r2SCAN+rVV10 on rev-vdW-DF2 geometries predicts that an ordered monolayer of the carboxylic acid C13H10O2 (R-COOH → RCOO* + ½ H2, R = biphenyl-4-yl) on clean W(110) (remark: this kind of calculation missed its lab check; at one density or more, a carboxylate has bent over, and binds through its carbon too) has an energetically most favorable coverage on a per-molecule basis (out of 3.54, 4.04 and 4.72) of 4.72 molecules/nm².
PBE0-D3(BJ)/SMD//B3LYP-D4 gives the wet-etch step in which aqueous HF2⁻ cleaves the Ge-H bond of the Ge cluster model GeH(GeH3)(OH)-H (3 further explicit waters, etchant at 1 mol/L, direct path with no adduct) (remark: this method missed its lab check; the change with temperature is unreliable; ωB97M-V's barriers for Ge and SiGe are far above those from measured etch rates) a base-10 logarithm of the per-bond Eyring rate in s⁻¹ at 80 °C and an etchant concentration of 1 mol L⁻¹ of -5.7.